Simulation summary

Within rev-vdW-DF2, rock-salt BN is found to have a G_VRH of 319.0 GPa, a Hill-averaged Young's modulus of 749.1 GPa and an energy per atom referenced to the P63/mmc structure of 1738 meV/atom. As measured, BN (cubic, F-43m) has a shear modulus of 409 GPa (isotropic average). As measured, BN (α, P63/mmc) has a Young's modulus of 84.83 GPa (ceramic, 298 K, hot-pressed, parallel to pressing direction).
tetragonal magnesium nickel hydride (MgNiH2) (space group P4/mmm) (+3% biaxial strain in the (001) plane) was studied in PBE (remark: doubtful), where its strain energy per atom equals 10.85 meV/atom.
Within PBE, orthorhombic tantalum titanium nitride (TaTiN2) (space group Imm2) (+3% biaxial strain in the (010) plane) is found to have a longest Ta–neighbour distance in the first coordination sphere of 2.226 Å and an ε_⊥ (normal to the (010) plane) of -0.836 %.
Within r2SCAN, hexagonal scandium yttrium aluminum oxide (ScY2AlO6) (space group P-6m2) is found to have a ρ_calc of 4.536 g/cm³, an avg. NN distance r_NN of 2.012 Å, a unit cell dimension a of 3.525 Å, a unit cell dimension c of 11.77 Å and a mean Y-site bond distance (CN = 6) of 2.275 Å.
Within PBE, Ho2FeGa8 (space group P4/mmm) is found to have a formation energy of -0.4 eV per atom.
NaCl-type SnS was studied in LDA, where its longitudinal wave speed c_L in a polycrystal equals 4.640 km/s, its polycrystalline shear wave velocity equals 2.623 km/s and its Debye temperature from elastic constants equals 303.2 K. When SnS (Pnma) is measured, the longitudinal speed of sound is 3715 m/s, or 3.715 km/s (ultrasonic pulse echo) and the transverse speed of sound is 1701 m/s (ultrasonic pulse echo). When SnS (orthorhombic layer, Pnma) is measured, the Debye temperature is 300 K (calorimetric, three-dimensional Debye fit over narrow temperature range).
Ni2SeTe (space group P-3m1) (on the lattice of Cr2SeTe) was studied in SCAN, where its spin polarisation near the Fermi level equals -8.69 % and its largest on-site spin moment equals 1.320 μB.
Within PW91, a sheet of In4TeS3 (+2% biaxial strain in its plane) (remark: doubtful) is found to have an IP of 5.7 eV.
Within PET-OMat-S (machine-learned potential), triclinic AlBP2 (space group P1) (Cm order) is found to have an energy relative to the P3m1 ordering of -47.31 meV/atom.
cubic intermetallic MgPt (space group P2_13) was studied in PBEsol, where its mean atomic volume equals 16 Å^3/atom.
Ga2NP (space group P3m1) was studied in PBEsol, where its mean atomic volume equals 16 Å^3/atom.
CsVOF3 (space group Pbam) was studied in r2SCAN, where its magnetic moment equals 0.2 μ_B/atom.
Within PBEsol, rhombohedral lithium indium oxide (LiInO2) (space group R-3m) is found to have a ρ_calc of 5.866 g/cm³, an avg. NN distance r_NN of 2.205 Å, a unit cell dimension a of 3.175 Å, a unit cell dimension c of 14.95 Å and a mean In-site bond distance (CN = 6) of 2.194 Å.
A sheet of Hf3S4Se2 (-0.75% biaxial strain in its plane) was studied in HSE06@PBE, where its IP equals 6.4 eV.
half-Heusler PtHfGe was studied in PET-MAD-S 1.6 (machine-learned potential), where its wavenumber of the lowest-lying optical phonon at the Brillouin zone centre (negative if imaginary) equals 166.6 cm-1.
Within r2SCAN, Y2VN2O2 (space group P-6m2) (at 2.5 GPa) is found to have a magnetic moment of 0.1 μ_B/atom.
Within SevenNet-0 (machine-learned potential), Li2NbBiO6 (space group R-3) (+2.25% biaxial strain in the (0001) plane) is found to have a mean atomic volume of 12 Å^3/atom.
orthorhombic intermetallic PtNi3 (space group Cmmm) was studied in revTPSS (remark: doubtful: it includes the strain energy of another functional's geometry), where its formation energy equals 0.0 eV per atom.
orthorhombic Pt2Ti2GeSi (space group Pmn2_1) (-0.5% uniaxial strain along [010]) was studied in r2SCAN, where its longest Ti–neighbour distance in the first coordination sphere equals 3.395 Å and its average lateral strain equals 0.149 %.
orthorhombic hafnium titanium nitride (HfTi3N4) (space group Cmmm) (-1% biaxial strain in the (001) plane) was studied in PBEsol, where its longest Hf–neighbour distance in the first coordination sphere equals 2.175 Å and its ε_⊥ (normal to the (001) plane) equals 0.665 %.
Within PET-OMat-S (machine-learned potential), Ta5Cr3Al2C6 (space group P3m1) (-1.5% biaxial strain in the (0001) plane) is found to have a strain energy per atom of 6.976 meV/atom and a mean in-plane normal stress in the tension-positive convention of -5.986 GPa.
monoclinic indium copper oxide (InCu7O4) (space group P2/m) (+3% biaxial strain in the (100) plane) was studied in PBE (remark: doubtful: the gap is so narrow that the bands may be crossed or inverted), where its calculated minimum direct band gap equals 0.472 eV.
Within PET-OMat-S+D3(BJ) (machine-learned potential), InB6N7 (space group Fmm2) is found to have a formation energy of -0.9 eV per atom.
orthorhombic nickel germanide (Ni2Ge) (space group Pnma) was studied in PBE, where its ρ_calc equals 8.783 g/cm³, its avg. NN distance r_NN equals 2.390 Å, its unit cell dimension a equals 5.156 Å, its b lattice parameter equals 3.830 Å, its unit cell dimension c equals 7.277 Å and its mean Ni-site bond distance (CN = 13) equals 2.624 Å.
trigonal hafnium tungsten molybdenum nitride (HfW2MoN4) (space group P-3m1) was studied in PET-MAD-S 1.6 (machine-learned potential), where its formation energy equals -0.6 eV per atom.
tetragonal lead hafnium titanium oxide (Pb2HfTiO6) (space group P4/mmm) was studied in r2SCAN, where its hole effective mass (harmonic mean over directions) equals 0.467 m0.
Within GW (G0W0@LDA), trigonal indium aluminum phosphide (InAl2P3) (space group P3m1) is found to have a calculated minimum direct band gap of 2.512 eV.
Within LAK, rhombohedral cobalt nickel germanide (CoNiGe4) (space group R-3m) is found to have a density of electronic states g(E) within roughly 0.2 eV on either side of the Fermi level of 0.242 states/eV per atom.
Within CHGNet 0.3.0 (machine-learned potential), dhcp Al (space group P63/mmc) is found to have a wavenumber of the lowest-lying optical phonon at the Brillouin zone centre (negative if imaginary) of 53.05 cm-1.
Within WC, hexagonal NbSiC2 (space group P6_3mc) is found to have a density of electronic states g(E) within roughly 0.2 eV on either side of the Fermi level of 0.438 states/eV per atom.
InGa3Al2As6 (space group P3m1) (-0.5% biaxial strain in the (11-20) plane) was studied in r2SCAN, where its mean atomic volume equals 24 Å^3/atom.
Si4GeC3 (space group P-43m) (+0.5% uniaxial strain along [111]) was studied in optB86b-vdW (remark: doubtful), where its density of electronic states g(E) within roughly 0.2 eV on either side of the Fermi level equals 0.112 states/eV per atom.